DFT-LDA gives As4Cd2Ge (space group Pnma) (remark: doubtful: it includes the strain energy of another functional's geometry) a formation energy of -0.02 eV per atom.
DFT (PBEsol) predicts that CaIrAl3Ga3 (space group P4mm) has a formation energy of -0.41 eV per atom.
MACE-MPA-0 (machine-learned potential) predicts that Cd2MgO6Zn3 (space group Cm) has a formation energy of -1.61 eV per atom.
rMS-RPBEl predicts that Pd4Sb2Y (space group P42/mnm) (remark: doubtful: it includes the strain energy of another functional's geometry) has a formation energy of -0.76 eV per atom.
DFT (PBEsol) gives Ni2SiSr (space group Pmmn) a formation energy of -0.53 eV per atom.
DFT (PBEsol) predicts that Hf4Rh3Zn (space group I4/mmm) has a formation energy of -0.65 eV per atom.
DFT (PBEsol) gives Pt2GaSi (space group P21/m) a formation energy of -0.75 eV per atom.
DFT (PBEsol) predicts that Pd2OCl2 (space group I41/amd) has a formation energy of -0.49 eV per atom.
DFT (PBEsol) gives Ge3HfO8 (space group P2) a formation energy of -2.19 eV per atom.
MACE-MPA-0 (machine-learned potential) gives Ag3Au3O4 (space group R-3m) a formation energy of -0.13 eV per atom.
DFT-LDA gives AlCa2F8 (space group C2/m) a formation energy of -3.60 eV per atom.
DFT-LDA predicts that Bi2Hf3P2Ti (space group P3m1) has a formation energy of -0.92 eV per atom.
PET-OMat-S (machine-learned potential) predicts that GaSnTe (space group R-3m) (remark: doubtful: it includes the strain energy of another functional's geometry) has a formation energy of -0.17 eV per atom.
rev-vdW-DF2 gives a 2D slab of Hf3S2Se6Ta (space group P2/m) (1 layer) (remark: doubtful: it includes the strain energy of another functional's geometry) a formation energy of -1.22 eV per atom.
DFT (PBEsol) gives Al8Co2Fe (space group Immm) (remark: not the ground state) a formation energy of -0.34 eV per atom.
r2SCAN meta-GGA gives Hg6Cd2SeS3Te4 (space group Pm) a formation energy of -0.29 eV per atom.
r2SCAN+D3(BJ) predicts that magnesium pyrovanadate (space group C2/m) has a formation energy of -2.77 eV per atom. Experimentally, Mg2V2O7 (triclinic, P-1) has a formation enthalpy of -2835.9 kJ/mol (298 K).
r2SCAN+SOC predicts that F3FrK2 (space group P-3m1) has a formation energy of -2.85 eV per atom.
r2SCAN meta-GGA predicts that Si5Sn7 (space group Cm) has a formation energy of 0.22 eV per atom.
DFT-LDA predicts that Al2Ga2P3Sb (space group P3m1) (remark: doubtful: it includes the strain energy of another functional's geometry) has a formation energy of -0.38 eV per atom.
AM05 gives Hf3Pd4Si4 (space group Immm) (remark: doubtful: it includes the strain energy of another functional's geometry) a formation energy of -0.93 eV per atom.
MACE-MPA-0 (machine-learned potential) predicts that MnNi3Rh3Ta (space group Amm2) has a formation energy of -0.31 eV per atom.
DFT-LDA predicts that Ag2Au4Pd5 (space group P-1) (remark: doubtful: it includes the strain energy of another functional's geometry) has a formation energy of -0.05 eV per atom.
r2SCAN+SOC predicts that Nb5PdRu6 (space group Immm) (remark: doubtful: it includes the strain energy of another functional's geometry) has a formation energy of -0.28 eV per atom.